{"formula": "Sr16Ca7AlNbW7O48", "sg": "P1, #1", "xc": "r2SCANh", "volume [Å³ per atom]": 13.5}
{"formula": "TiGeO3", "sg": "R-3, #148", "xc": "r2SCAN+U", "bulk modulus [GPa]": 37}
{"formula": "CaIr2Si2", "sg": "Pnma", "xc": "r2SCAN", "energy of formation [eV per atom]": -0.86}
{"formula": "Al6As4S3", "sg": "Cmc21, #36", "xc": "HSE06", "calculated band gap [eV]": 3.04}
{"formula": "Mg10Ni5Sc4O21", "sg": "C2/c, #15", "xc": "r2SCAN+U", "shear modulus [GPa]": 109, "Young's modulus [GPa]": 269}
{"formula": "KTa3S6", "sg": "P-62m", "case": "(0001) surface", "xc": "r2SCAN", "work function [eV]": 2.28}
{"formula": "1T-silicon ditelluride", "sg": "P-3m1, #164", "experiment": "SiTe2 (CdI2 type, P-3m1): density 4.39 g/cm³ (pycnometry)", "xc": "r2SCAN+D4", "density [g/cm³]": 5.58, "states at Fermi level [per eV per atom]": 0.49}
{"formula": "CoPd4B", "sg": "I4/m", "xc": "r2SCAN", "volume [Å³ per atom]": 13.4}
{"formula": "Zr2CuN", "sg": "P63/mmc, #194", "xc": "r2SCAN", "net moment [μB per atom]": 0.00}
{"formula": "Y5W4Mo2O26", "sg": "P-1, #2", "xc": "r2SCAN+U", "remark": "the magnetic order is undecided", "largest atomic moment [μB]": 0.72}
{"formula": "Ba4Zn4Ge19", "sg": "R3c", "experiment": "Ba4Zn4Ge19 (Pm-3n): Young's modulus 100 GPa (298 K, resonant ultrasound spectroscopy)", "xc": "r2SCAN", "shear modulus [GPa]": 42, "Young's modulus [GPa]": 103}
{"formula": "La3Fe2CrO9", "sg": "I212121", "xc": "r2SCAN+U", "energy of formation [eV per atom]": -2.96}
{"formula": "Ba8ScHf3Ta4O24", "sg": "Pm-3m, #221", "case": "compare: mixture", "xc": "PBEsol", "volume in PBEsol [Å³ per atom]": 13.87, "formation energy in PBEsol [eV per atom]": -3.224}
{"formula": "spinel magnesium scandium selenide", "sg": "Fd-3m, #227", "xc": "r2SCAN+rVV10", "energy of formation [eV per atom]": -1.83}
{"formula": "Re14Os2Al16Si16H", "sg": "P1, #1", "case": "spin-unpolarized", "xc": "r2SCAN", "energy of formation [eV per atom]": -0.44}
{"formula": "InGa3(BO3)4", "sg": "P21/c", "xc": "r2SCAN+rVV10", "volume [Å³ per atom]": 9.0}